Simulation summary

Crystal; Space group; Case; Theory; Remark; Result
TaNi₂Mo₈; C2/m, #12; -; LDA; doubtful: it includes the strain energy of another functional's geometry; formation energy per atom 0.12 eV atom⁻¹
Ba₄AsTe₂I; I4/mmm, #139; on the lattice of Ba4SbTe2I; M06-SX; -; computed minimum direct band gap 1.611 eV
Sc₆Ni₂Ga₃Sn; I4mm, #107; -; r²SCAN; -; "mass density 5.394 g/cc; average nearest-neighbor distance 2.819 angstrom; cell length a 4.502 angstrom; c lattice constant 21.72 angstrom; mean distance between the nickel site and the 8 closest atoms 2.729 angstrom"
ScNbRuIn; P4mm, #99; -; GGA-PBEsol; -; formation energy per atom -0.35 eV atom⁻¹
Pb₂CoSbO₆; Fm-3m, #225; -; r²SCAN; doubtful: the cells may be in different spin or electronic states, so their differences needn't come from the stated change; V/N 12.6 Å³ per atom
GeS₂; I-42d, #122; -; HSE; -; "computed minimum direct band gap 3.881 eV; direction-averaged hole mass m_h (harmonic mean) 0.665 m0"
KS₃; C2, #5; -; mBEEF; -; formation energy per atom -0.61 eV atom⁻¹
VSi; Fm-3m, #225; -; AM05; -; computed E_g 0.00 eV